Simulation summary

r2SCAN ΔSCF on r2SCAN+rVV10 geometries gives an N atom (in C9H24HfN3; bonded to 2 C and Hf; one of 3 alike) of the adsorbed product of the step Hf(NEtMe)4 → Hf(NEtMe)3* + NEtMe* on low-quartz SiO$_{2}$(0001), bare, siloxane-terminated (adsorbed at an areal density of 0.70/nm²) (remark: its lab check passed, but had no case like this; the product may have lower forms) a BE(N 1s) relative to E$_{vac}$ of the surface prior to adsorption (single-line experimental calibration) of 403.01 eV.

HSE06 ΔSCF on r2SCAN+rVV10 geometries predicts that an N atom (in Cl3H5HfN3Ti; bonded to H, Ti and Hf) of the adsorbed product of the step Hf-N-H* + TiCl4 → Hf-N-TiCl3* + HCl (earlier: HfCl4 binds at N-H and loses Cl as HCl, then NH3 replaces the grafted group's Cl with NH2, releasing HCl (three times)) on β-Si$_{3}$N$_{4}$(0001) (6.0 NH$_{2}$/nm², 6.0 NH/nm²) (adsorbed at an areal density of 0.67/nm²) (remark: its lab check passed, but had no case like this; the product may have lower forms) has a BE(N 1s) relative to E$_{vac}$ of the surface prior to adsorption (single-line experimental calibration) of 400.07 eV and an E$_{B}$(N 1s) − E$_{B}$(substrate N 1s) of -0.36 eV.

HSE06 ΔSCF on r2SCAN+rVV10 geometries predicts that an N atom (in C11H24HfN3; bonded to H, 2 C and Hf; donating an H bond to O) of reacted HfCp(NMe2)3 (turned into C11H24HfN3 (with H from the slab, on Hf and O)) on hydroxyl-covered monoclinic HfO$_{2}$(001) with a bridging OH density of 7.6 × 10¹⁴ cm⁻² (adsorbed at an areal density of 0.95/nm²) (remark: its lab check passed, but had no case like this; other products may be lower) has a BE(N 1s) relative to E$_{vac}$ of the surface prior to adsorption (single-line experimental calibration) of 405.05 eV.

PBEsol ΔSCF on r2SCAN+rVV10 geometries gives an N atom (in C2H6N; bonded to 2 C, and to Si of the surface) of reacted Ti(NMe2)4 (split into C6H18FN3Ti (with F from the slab, with no bond to the surface) and C2H6N (on Si)) on F–Si(100)(2×1) with one Si–F bond per dimer atom (adsorbed at an areal density of 0.85/nm²) (remark: its lab check passed, but had no case like this; other products may be lower) a BE(N 1s) relative to E$_{vac}$ of the surface prior to adsorption (single-line experimental calibration) of 404.30 eV.